DFT results

ScAl in Pm3̄m, no. 221, Li impurity, rich limits set by the pure elements or spontaneous vacancies, ignoring other compounds / DFT-r2SCAN (remark: this method missed its lab check; this route is in doubt) / equilibrium activation energy for diffusion by the Sc vacancy mechanism, relative to its most stable site (Sc-rich limit) 4.01 eV / equilibrium activation energy for diffusion by the Al vacancy mechanism, relative to its most stable site (Sc-rich limit) 3.43 eV / equilibrium activation energy for diffusion by the Sc vacancy mechanism, relative to its most stable site (Al-rich limit) 1.99 eV / equilibrium activation energy for diffusion by the Al vacancy mechanism, relative to its most stable site (Al-rich limit) 5.35 eV